Simulation summary

Within r2SCAN molecular dynamics, the recoil ejection of SiBr from the surface of Si(100)-(2×1), with one H on each dimer atom, then modified (H replaced by Br: 3.4 per nm²) (kick along the outward normal to the group SiBr as a whole, which has 3 Si-Si bonds to the surface and whose Si lies 2.07 Å below the highest atom, 1.18 nm² cell at 0 K, one trajectory after a recoil of 19.03 eV) is found to have a magnetic moment within the SiBr's atomic spheres (at 72.38 fs) of 0.00 μB, a magnetic moment within the SiBr's atomic spheres (at 84.34 fs) of 0.00 μB, a magnetic moment within the SiBr's atomic spheres (at 96.88 fs) of 0.06 μB, a magnetic moment within the SiBr's atomic spheres (at 109.93 fs) of 0.06 μB and a magnetic moment within the SiBr's atomic spheres (at 123.13 fs) of 0.09 μB.